First-principles data

[DD-PBE0 on HSE06 geometries] beta-Ga2O3 (C2/m), Al on Ga's site next to Ca on Ga's site, charge +1, spin 1, on the Ga site with 6 O at a mean 2.00 Å and the Ga site with 6 O at a mean 2.00 Å, about C1 symmetry, nucleus: Ca with 6 O at 2.12 to 2.31 Å, part of the defect, 2.31 Å from the atom with the most spin (remark: the sign means little, as η is near 1): quadrupole coupling eQVzz/h of ⁴³Ca = 4.50 MHz
[DD-PBE0 on HSE06 geometries] corundum (Al2O3), Ca-for-Al substitution next to an Y-for-Al substitution, charge 0, spin 1/2, about C1 symmetry, nucleus: Ca with 6 O at 2.04 to 2.47 Å, part of the defect, 2.47 Å from the atom with the most spin: quadrupole coupling eQVzz/h of ⁴³Ca = -6.12 MHz, net spin on the atom (in its Voronoi cell) = -0.002 electrons
[hybrid DFT (HSE06)] wurtzite AlN (P63mc), Ca on Al's site next to Mg on Al's site, charge +1, spin 3/2, about Cs symmetry, nucleus: Ca with 5 N at 2.20 to 2.75 Å, part of the defect, 2.2 Å from the atom with the most spin (remark: a state with opposed spins is lower; the ground state is unsure): quadrupole coupling eQVzz/h of ⁴³Ca = 3.96 MHz, field-gradient asymmetry η = 0.37, net spin on the atom (in its Voronoi cell) = 0.142 electrons, net s spin on the atom (in its PAW sphere) = 0.032 electrons, net p spin on the atom (in its PAW sphere) = 0.027 electrons, net d spin on the atom (in its PAW sphere) = 0.100 electrons
[r²SCAN on HSE06 geometries] wurtzite GaN (P6_3mc), Ca-for-Ga substitution next to a Mn-for-Ga substitution, charge +1, spin 1, about Cs symmetry, nucleus: Ca with 4 N at 2.21 to 2.29 Å, part of the defect, 3.18 Å from the atom with the most spin: quadrupole coupling eQVzz/h of ⁴³Ca = -2.04 MHz, net spin on the atom (in its Voronoi cell) = 0.005 electrons
[PBEsol on HSE06 geometries] monoclinic HfO2 (P21/c), Ca on Hf's site next to a vacancy of O, charge +1, spin 1/2, on the O site with 3 Hf at a mean 2.08 Å, about C1 symmetry, nucleus: Ca with 6 O at 2.20 to 2.32 Å, part of the defect, 2.26 Å from the atom with the most spin (remark: this charge is never the stable one): quadrupole coupling eQVzz/h of ⁴³Ca = -6.27 MHz, net spin on the atom (in its Voronoi cell) = -0.001 electrons
[PBEsol on HSE06 geometries] monoclinic ZrO2, Ca-for-Zr substitution next to a Ta-for-Zr substitution, charge -2, spin 1/2, about C1 symmetry, nucleus: Ca with 7 O at 2.22 to 2.43 Å, part of the defect, 3.31 Å from the atom with the most spin: quadrupole coupling eQVzz/h of ⁴³Ca = -1.54 MHz, net spin on the atom (in its Voronoi cell) = 0.001 electrons